Computed values

According to SOGGA, rhombohedral ZnNaSeH [R-3m] has a calculated widest gap near the Fermi level of 2.045 eV and a calculated gap between filled and empty levels of 2.045 eV.
According to PET-OMat-S (machine-learned potential), trigonal AlCo₂Ge₂ [P-3m1] (remark: without LO-TO splitting) has a top optical phonon of 342 cm⁻¹.
According to HSE06, monoclinic ZnCd₃S₃Te [Cm] has a volume of 26.3 Å³ per atom.
At the r²SCAN level, the (11-20) surface plane of trigonal Mn₂PbO₆ [P-31m] (7.4 Å slab) (remark: not the ground state) shows a work function of 6.57 eV.
According to PBEsol, orthorhombic GaInSSe [Pmn2₁] has a volume of 22.6 Å³ per atom.
At the PBEsol level, substitutional manganese on the ruthenium site (Mn_{Ru}) (site 1 of 2) in rhombohedral Cu₃RuO₆ [R-3] (substitution level 1/4) shows a substitution energy of -1.62 eV.
At the r²SCAN level, substitutional iridium on the ruthenium site (Ir_{Ru}) in FeSi-type ruthenium monosilicide [P2₁3] (12.5% Ir-doped) shows a net spin moment of the cell of 1 μB and a largest spin moment on one atom of 0.150 μB.
At the r²SCAN level, monoclinic Hg₂Rb₄O [C2/m] shows a lattice constant a of 17.36 Å, a lattice constant b of 4.320 Å, a lattice constant c of 7.255 Å, a density of 4.634 g/cm³, a mean distance to the nearest neighbour of 2.801 Å and a β of the conventional cell of 91.44 °.